{"compound": "low-density non-crystalline InGaZnO4 (mass density 5.24 g/cm³)", "system": "H atom (of a hydroxyl; nearest O at 0.975 and 1.92 Å; its O has Zn at 2.01 Å (which has 4 O), Zn at 2.06 Å (5 O), In at 2.45 Å (6 O)) at interstitial H (charge -1; as a hydroxyl; nearest metals Ga at 2.4 Å, Zn at 2.5 Å, Zn at 2.5 Å, In at 2.6 Å and In at 3.1 Å)", "method": "HSE06 on r2SCAN geometries", "remark": "such values missed their lab check, which had only other elements; a learned potential made the glass; metals trap two of the electrons, and in HSE06 such forms are almost never as stable as charge +1; includes a lasting rearrangement of the glass", "electric quadrupole coupling constant C_Q of the ²H nucleus [MHz]": 0.260, "EFG tensor asymmetry": 0.03}